Calculated properties

compound	space group	case	method	remark	result
copper indium oxide	P4mm	at 1.5 GPa	PBEsol	-	DOS within ~0.2 eV of E_F 0.326 states/eV per atom; mean carrier speed at the Fermi energy 5.276 10⁵ m/s
Zn3Au3Si2	Pmmm	at 8 GPa	revPBE	doubtful: the k-mesh, or the interpolation on it, may be too coarse	DOS within ~0.2 eV of E_F 0.329 states/eV per atom